First-principles data

formula	case	method	remark	ΔE vs. Pca2_1 [meV per formula unit]
monoclinic (P21/c) Hf0.5Zr0.5O2 with Er on 18.8% of the cation sites and compensating vacancies on 4.69% of the O sites	stress-free, one quasi-random Hf13Zr13Er6O61 cell	r²SCAN+rVV10	not checked against measurements; the polar phase is strongly distorted; a more distorted form of the stress-free polar phase is lower	-9.8
antipolar orthorhombic Pbca Hf0.5Zr0.5O2 with a dysprosium cation fraction of 6.25% and a compensating oxygen-vacancy concentration of 1.56% of O sites	stress-free, Hf15Zr15Dy2O63 SQS supercell, one configuration	HSE06 on r²SCAN+rVV10 geometries	not checked against measurements	-6.4
beryllium-doped tetragonal HfO2 (space group P42/nmc) with Be on 9.38% of its cation sites and compensating vacancies on 4.69% of its O sites	stress-free, Hf29Be3O61 SQS supercell, one configuration	GGA-PBEsol	the same calculation in r2SCAN+rVV10 missed its lab check; the polar phase is strongly distorted; a more distorted form of the stress-free polar phase is lower; the tetragonal cell is distorted, and is tetragonal only on average	-76.8
antipolar orthorhombic (Pbca) ZrO2 with Gd on 3.12% of the cation sites and F on 1.56% of the anion sites	stress-free, one quasi-random Zr31GdO63F cell	r²SCAN	not checked against measurements	-8.6
nonpolar orthorhombic Pbcn HfO2 co-doped with 3.12% Ta on the cation sublattice and 1.56% N on the anion sublattice	stress-free, Hf31TaO63N SQS supercell, one configuration	GGA-PBEsol	not checked against measurements	59.0
yttrium and tantalum co-doped tetragonal-phase HfO2 (P42/nmc), at 6.25% and 6.25% of cation sites, respectively	stress-free, Hf28Y2Ta2O64 SQS supercell, one configuration	r²SCAN+rVV10	this method missed its lab check; the tetragonal cell is distorted, and is tetragonal only on average	56.8
P42/nmc-phase HfO2 with 6.25% Al and 3.12% Ti cation substitution, compensated by vacancies on 1.56% of the O sites	stress-free, Hf29Al2TiO63 SQS supercell, one configuration	r²SCAN	the same calculation in r2SCAN+rVV10 missed its lab check; the tetragonal cell is distorted, and is tetragonal only on average	-2.9
cobalt-doped tetragonal ZrO2 (space group P42/nmc) with Co on 3.12% of its cation sites and compensating vacancies on 1.56% of its O sites	stress-free, Zr31CoO63 SQS supercell, one configuration	GGA-PBEsol	the same calculation in r2SCAN+rVV10 missed its lab check	15.4